r2SCAN ΔSCF on r2SCAN+rVV10 geometries predicts that a surface Ni atom (bonded to H and 4 Si, and to Si of the adsorbate; 0.2 Å above the adsorbate-free surface's top heavy atom) beside intact adsorbed SiH3(NMe2) on clean (010) face of orthorhombic NiSi (Pnma, shortest axis b) (coverage 0.89 per nm²) (remark: its lab check passed, but had no case like this; the thin slab distorts; the surface is metastable, as it has a lower form) has a ΔEB(Ni 2p3/2) relative to the substrate line of 0.02 eV, a Ni 2p3/2 initial-state shift vs. the substrate line of -0.09 eV and a final-state term of ΔEB(Ni 2p3/2) relative to the substrate peak of 0.11 eV.